When Ga3C (P-1) is calculated with r2SCAN, the formation energy is 0.04 eV atom⁻¹. When ordered Sb2Po2Se0.5S0.5 (P2/m) is calculated with HSE06 with spin-orbit coupling, the bandgap calculated using HSE06 with SOC is 0.00 eV and the E_inv (HSE06, negative for inverted bands) is -0.83 eV. When AgCrCuFeO4 (P2/m) is calculated with r2SCAN+U (remark: the magnetic order is undecided), the net magnetic moment μ is 0.25 μB per atom. When Co3RhBi4 (P-3m1) is calculated with r2SCAN, the shear modulus is 40 GPa and the E is 104 GPa. When Li2N11Sc6V2YZr (Pm) is calculated with r2SCAN, the density is 4.77 g cm⁻³, the formation energy ΔEcp relative to the most competing phases is 86 meV atom⁻¹, the cohesive energy of the solid is 6.07 eV atom⁻¹ and the Fermi-level density of states is 0.16 per eV per atom. When magnesium tellurite (Cmc2_1) is calculated with r2SCAN+rVV10, the cell volume per atom is 15.1 Å³/atom. When an I2Te2Th(001) slab (C2/m) is calculated with r2SCAN+rVV10, the surface energy per unit area is 0.12 J m⁻². We ran r2SCAN+U on CoGaGeO5 (P-1) and found that its density is 5.75 g cm⁻³ and its formation energy ΔEcp relative to the most competing phases is 22 meV atom⁻¹.